Simulation summary

formula, space group, system, method, remark, result
Ti2Cu3Al, P63/mmc, "Sn-on-Al substitution, substituted fraction x = 1/6", AM05, -, density of states within about 0.4 eV of the Fermi level 0.932 states/eV per atom; spin polarisation near the Fermi level 15.47 %; net spin moment of the cell 16.13 μB; largest spin moment on one atom 0.977 μB
YZr4Ru5, P4/mmm, "Hf-on-Y substitution, substituted fraction x = 1/4", r²SCAN+D3(BJ), -, density of states within about 0.4 eV of the Fermi level 0.271 states/eV per atom
Ga5AlN3Sb3, Cm, -, GGA-PBEsol, -, bulk modulus 91 GPa
Ta3MoAsP3, Amm2, -, SevenNet-l3i5 (machine-learned potential), -, shear modulus (Hill average) 102.9 GPa; Young's modulus (Hill average) 265.4 GPa; Poisson's ratio (Hill average) 0.289
D03 Fe3Ge, -, "Co-on-Ge substitution, substituted fraction x = 1/8", optB88-vdW, -, density of states within about 0.4 eV of the Fermi level 0.913 states/eV per atom; spin polarisation near the Fermi level -20.19 %; net spin moment of the cell 48.63 μB; largest spin moment on one atom 2.505 μB
RbHgBiBr6, P312, "(11-20) surface, 3.7 Å film", r²SCAN, -, ionization energy 6.68 eV
Si6CGe5, C2, -, GFN1-xTB (tight binding), -, volume 20.5 Å³/atom
MgCe2Si2, P4/mbm, -, GGA-PBEsol, -, lattice constant a 7.212 Å; lattice constant c 4.269 Å
TlCdCrCl6, P312, -, optB88-vdW, -, net magnetic moment 0.33 μB/atom
Sc6N5, C2/m, "neutral vacancy on the N sublattice (site 3 of 3), calculated in a cell of 33 atoms", vdW-DF3-opt2, -, density of states within about 0.4 eV of the Fermi level 0.301 states/eV per atom
Cs2SnHgBr6, R-3, "(11-20) surface plane, film 12.0 angstroms in thickness", r²SCAN, -, surface energy 0.10 J/m2
BeCu2Br4, I-42m, -, GGA-PBEsol, without LO-TO splitting, highest zone-center phonon frequency 478 cm-1
Pb3TiSn2O9, P3m1, "neutral vacancy on the Sn sublattice (site 1 of 2), calculated in a cell of 30 atoms", GGA-PBEsol, "doubtful: the moment doesn't fit the electron count, so bands are partly filled on this k-mesh", net spin moment of the cell 2.526 μB; largest spin moment on one atom 0.584 μB
beta-CuB4O7, -, "Si-on-B substitution (site 2 of 2), substituted fraction x = 1/16", r²SCAN, -, net spin moment of the cell 3 μB; largest spin moment on one atom 0.600 μB
Cd2HgSeTe2, Cmc21, -, TM, doubtful: it includes the strain energy of another functional's geometry, formation energy -0.28 eV/atom
In4AlAs2Sb3, Imm2, "(100) surface plane, film 4.4 angstroms in thickness", EV93, -, electron affinity 3.29 eV
Ag3ZnAl6, P-3m1, "(10-10) surface plane, film 10.2 angstroms in thickness", GGA-PBEsol, -, mean distance to the nearest neighbour 2.670 Å; distance between the film's outermost nuclei 8.927 Å; shortest distance between two atoms 2.645 Å
LaMoO4, C2/c, "(010) surface plane, film 5.7 angstroms in thickness", r²SCAN, -, ionization energy 3.59 eV
In3GaTeSeS2, Pm, -, LDA, -, volume 23.9 Å³/atom
HfZrCr4, F-43m, "vanadium-on-Cr substitution, substituted fraction x = 1/16", LDA, -, density of states within about 0.4 eV of the Fermi level 0.857 states/eV per atom
V2Sn, I4/mmm, "(101) surface plane, film 9.1 angstroms in thickness", GGA-PBEsol, -, net magnetic moment 0.24 μB/atom
TiNb2Mo, Fm-3m, "(110) surface, 6.8 Å film", HSE, -, calculated band gap 0.00 eV
Y2PtAl6Ge4, R-3m, "Si-on-Ge substitution (7-fold site), substituted fraction x = 1/16", r²SCAN, -, lattice constant a 4.176 Å; lattice constant c 51.38 Å; mean distance from the doped site to its 7 nearest neighbours 2.737 Å; change in volume per atom -0.126 %
Cd4HgS3Se2, R3m, -, r²SCAN, -, lattice constant a 4.240 Å; lattice constant c 51.91 Å; density 5.575 g/cm³; mean distance to the nearest neighbour 2.580 Å; shortest distance between two atoms 2.546 Å
Rh3Ga5, P-1, "Al-on-Ga substitution (site 2 of 5), substituted fraction x = 1/20", r²SCAN, -, density of states within about 0.4 eV of the Fermi level 0.264 states/eV per atom
Sn5Te6, C2/m, -, MS-PBEl, -, density of states within about 0.4 eV of the Fermi level 0.498 states/eV per atom
Pt3SnSeS7, Cm, -, PET-OMat-S+D3(BJ) (machine-learned potential), doubtful: it relaxed to a cell whose proportions differ from the given one's by over 8%, bulk modulus 57 GPa
Ca2LaN2, C2/m, -, r²SCAN+D3(BJ), -, lattice constant a 6.342 Å; lattice constant b 3.660 Å; lattice constant c 9.647 Å; density 3.756 g/cm³; mean distance to the nearest neighbour 2.482 Å; mean distance from Ca to its 3 nearest neighbours 2.448 Å
HfTaNb, I4mm, -, HSE, -, calculated band gap 0.00 eV
Ca2AgAuAs2, P-6m2, "(11-20) surface plane, film 6.6 angstroms in thickness", GGA-PBEsol, -, work function 4.31 eV
Sn6SiO8, I-4m2, "Bi substituting for Sn, 1 in 12", DD-r²SCANH, "doubtful: a hybrid seldom loses a moment, so this one has probably kept a false state from its start", calculated widest gap near the Fermi level 1.151 eV; calculated gap between filled and empty levels 0.000 eV; net spin moment of the cell 0.000 μB; largest spin moment on one atom 0.000 μB
Y3N2, R-3m, "(11-20) surface plane, film 3.5 angstroms in thickness", PET-OMat-S (machine-learned potential), -, surface energy 0.62 J/m2